Computed values

- amorphous SiO2 with 4.1 OH per nm², reaction O-H* + RuCpEt(CO)2 → O-RuEt(CO)2* + CpH (RuCpEt(CO)2 = dicarbonyl(cyclopentadienyl)(ethyl)ruthenium) at a full inhibitor layer of (dimethylamino)trimethylsilane (bound by SiMe3(NMe2) + H* → SiC3H9* + C2H7N; 2.8 per nm²), less one molecule per cell,, 1.45 nm² cell, gas at 10 Pa: transition-state theory on rev-vdW-DF2//r2SCAN+rVV10 (remark: not checked against measurements; one patch of a glass that a learned potential made; the slab has a lower form; with estimated vibrations) Arrhenius activation energy of the reaction from the adsorbed state (250 °C) 1.76 eV, log10 of the rate constant of the reaction from the adsorbed state in s⁻¹ (250 °C) -4.4, log10 of the reverse rate constant in s⁻¹ (250 °C) 9.6, Arrhenius activation energy of desorption of the gaseous product (250 °C) 0.73 eV, log10 of the rate constant of desorption of the gaseous product in s⁻¹ (250 °C) 9.5, log10 of the reaction probability per collision (250 °C) -17.3